DFT results

gas-phase ion-pair formation e⁻ + BCl2(OSiMe3) → BCl(OSiMe3)⁺ + Cl⁻ + e⁻; ωB97M-V//ωB97X-D3(BJ) (remark: not checked against measurements); thermochemical threshold energy at 0 K 7.42 eV
reaction Ru(acac)3(g) + 3 CH3OH(g) → Ru(s) + 15/2 CH3CHO(g) + 3/2 CH2CO(g), acac: acetylacetonate; ωB97M(2) with measured sublimation enthalpies (remark: the same calculation in ωB97M-V missed its lab check); reaction enthalpy at 298 K 3.67 eV
an isolated pair of neutral Na and Bi atoms, lowest electronic state found, relative to the separate atoms; scalar-relativistic r2SCAN (remark: not checked against measurements; lacks spin-orbit coupling, which matters here); interaction energy (2.6 Å apart) -0.843 eV
zinc-blende InP (space group F-43m), O on P's site next to interstitial H, charge +2, atom: O with 1 H at 0.98 Å and 2 In at 2.29 Å, part of the defect; HSE06 ΔSCF on r2SCAN geometries (remark: such values missed their lab check; one k-point can split like atoms by about 0.3 eV); core-level O 1s binding-energy shift (relative to O on P's site at charge +1) 1.44 eV
gas-phase ion-pair formation e⁻ + InMeI → InMe⁺ + I⁻ + e⁻; r2SCAN-D4//ωB97X-D3(BJ) (remark: not checked against measurements); thermochemical threshold energy at 0 K 6.14 eV
clean (10-10) surface of AlN, reaction Be (adatom) + Al (top layer) → Be (top layer) + Al (adatom) (an adatom's exchange into the top layer), periodic surface cell, 1.23 nm²; ωB97M-V//r2SCAN+rVV10 (remark: not checked against measurements); reaction energy -0.74 eV
HCl-treated bixbyite Y2O3(111) (bare before treatment, 4.6 HCl/nm² adsorbed), reaction HCl(g) → HCl(surface, split or whole), 1.94 nm^2 surface supercell; rev-vdW-DF2//r2SCAN+rVV10 (remark: not checked against measurements; a rebuilt layer, which a real surface needn't reach); mean reaction energy (from zero up to this coverage) -2.31 eV; mean reaction energy (from 3.1 per nm² up to this coverage) -1.75 eV
free-standing (101) slab of tetragonal (P42/nmc) ZrO2 with 5 cation layers, Miller indices referred to a 3.6 × 3.6 × 5.2 Å cell, under -1.5% biaxial strain, clean surfaces; one-shot HSE06 on r2SCAN+rVV10 orbitals and geometries (remark: not checked against measurements; the k-mesh can miss a band edge); electron affinity (from the bulk band edge, mean of both faces) 2.61 eV
substitutional Zn on the Al site at the Σ3 (112)[1-10] symmetric tilt grain boundary of CsCl-type RuAl, one solute per 0.87 nm² of boundary area; RPBE (remark: not checked against measurements); Rice-Wang change in the work of separation per solute atom (negative if embrittling) (solute at its most stable site on either fracture surface) -0.43 eV
gaseous Hf(NMe2)3, name: tris(dimethylamido)hafnium; ωB97X-D3(BJ); zero-point energy 6.678 eV
Al2O3/SiO2 stack on a (001)-oriented silicon substrate, with SiO2 next to the silicon, interface 4, the lower (001) face of Si against SiO2; r2SCAN (remark: one small model of the interface; the same calculation in HSE06 missed its lab check); valence band offset (VBM of Si less that of amorphous SiO2) 3.06 eV; conduction band offset (CBM of amorphous SiO2 less that of Si) 2.55 eV
Pt (space group Fm-3m), freestanding 1.95-nm-diameter nanowire oriented along the [110] direction, 55-atom repeat unit; PBEsol; density of states at the Fermi level 1.97 states/(eV atom)
low-density a-InGaZnO4 model with ρ = 5.24 g·cm⁻³, H atom (neighbours In at 1.79 Å (which has 4 O), In at 2.14 Å (5 O); nearest O at 2.62 and 2.77 Å) at an O vacancy holding two H (charge +1; as two H on metals; the missing O was bonded to 2 In and 2 Zn; nearest metals In at 2.0 Å, In at 2.2 Å, Zn at 2.2 Å, Zn at 2.3 Å and Ga at 3.4 Å); LAK on r2SCAN geometries (remark: a learned potential made the glass; this form is never the stable one in HSE06); net s spin on the atom (in its PAW sphere) 0.000 electrons
ZnTe (space group F-43m), Hf on Zn's site; DD-RSH-CAM; distance from the Hf atom to its nearest neighbour, Zn (charge -1) 2.70 Å; displacement of the Hf atom from the lattice site (charge -1) 0.30 Å; distance from the Hf atom to its nearest neighbour, Te (charge -2) 2.66 Å; displacement of the Hf atom from the lattice site (charge -2) 0.65 Å
N occupying the oxygen site in a-Ga2O3; HISS (remark: a learned potential made the glass; not checked against measurements, and a related check on crystals missed); standard deviation over sites of the reaction energy of filling the O vacancy (from ½N2, charge 0 when empty and -1 when filled, Fermi level at the conduction band minimum) 0.45 eV; standard deviation over sites of the reaction energy of filling the O vacancy (from ½N2, charge +2 when empty and -1 when filled, Fermi level at the conduction band minimum) 0.81 eV
gas-phase reaction Al(N(CH3)2)(CH3)2 → Al(CH3) + N(CH3)3; optB88-vdW//PBE0-D3(BJ) (remark: not checked against measurements); reaction enthalpy at 298 K 247.2 kJ/mol
dissociation of adsorbed MoO2Cl2 into adsorbed MoO2Cl and Cl on H-precovered Mo(321) (10.8 H atoms per nm²), cell cross-section 1.11 nm^2; harmonic transition-state theory on optB88-vdW//rev-vdW-DF2 (remark: the same calculation in rev-vdW-DF2 missed its lab check on clean surfaces' barriers; the layer rearranges into a higher form than its reference, and a lower one may exist; may be too fast, as any rise to the separated fragments isn't counted); log10 of the reaction probability per collision from the gas (300 °C, if the layer doesn't block it) 0.0
one adsorbed zirconium atom on the (0001) surface of Zr; PBEsol; distance to the nearest Zr atom (at the easiest hop's saddle) 2.53 Å; height above the clean surface's outermost atom (at the easiest hop's saddle) 1.96 Å; magnitude of its Hirshfeld spin moment (at the easiest hop's saddle) 0.00 μB
the aqueous reaction NH2OH + Si(OH)3(OSiF(OH)2) → SiF(OH)2(ONH2) + Si(OH)4, undissociated molecules at 1 mol/L in pure water, no explicit solvent; DLPNO-CCSD(T)/CBS//B3LYP-D4 plus ωB97M-V/SMD solvation (remark: checked against only a few measurements); Gibbs energy of reaction at 25 °C 18.0 kJ/mol
an adlayer of atomic Ni on Ni/Si-terminated NiSi(111), 1.16 nm² cell; optB88-vdW//rev-vdW-DF2 (remark: not checked against measurements; the surface itself rearranges; at best metastable in rev-vdW-DF2; lies above a mixture of thinner and denser layers in rev-vdW-DF2; may be far too high, as forms that rebuild the surface were set aside); mean formation energy per adsorbate (15.5 per nm², against Ni(s)) 0.00 eV
SiMe2(NMe2)2 adsorbed on bare rutile TiO2(110), coverage 0.87 per nm², intact; r2SCAN+rVV10 (remark: not checked against measurements; depends on the slab's thickness); adsorption energy (negative if bound) -1.43 eV
the gas-phase silylation Pt(CH2CHCH2)2 + Si2H6 → Pt(CH2CHCH2)(SiH3) + SiH3CH2CHCH2; ωB97X-D3(BJ); Pt-C distance (reacting bond in the first reactant) 2.11 Å; Pt-C Mayer bond order (reacting bond in the first reactant) 1.77; Hirshfeld charge on the Pt in the first reactant 0.27 e; Si-Si distance (reacting bond in the second reactant) 2.33 Å; Si-Si Mayer bond order (reacting bond in the second reactant) 0.95; Hirshfeld charge on the Si at the reaction site in the second reactant 0.2 e
gaseous AlCl2(OH2), name: aquadichloroaluminium; binary-encounter-Bethe (BEB) theory on Hartree-Fock orbitals with an ωB97M-V threshold (remark: not checked against measurements); electron-impact ionization rate coefficient (Maxwellian electrons, kT = 2 eV) 5.8e-16 m³/s; electron-impact ionization rate coefficient (Maxwellian electrons, kT = 3 eV) 3.5e-15 m³/s; electron-impact ionization rate coefficient (Maxwellian electrons, kT = 5 eV) 1.9e-14 m³/s; electron-impact ionization rate coefficient (Maxwellian electrons, kT = 10 eV) 8.9e-14 m³/s
zinc-blende GaAs, H(As); r2SCAN; distance from the H atom to its nearest neighbour, Ga (charge +2) 1.58 Å; displacement of the H atom from the lattice site (charge +2) 0.79 Å; distance from the H atom to its nearest neighbour, Ga (charge 0) 1.58 Å; displacement of the H atom from the lattice site (charge 0) 0.93 Å; distance from the H atom to its nearest neighbour, Ga (charge -2) 1.61 Å; displacement of the H atom from the lattice site (charge -2) 1.15 Å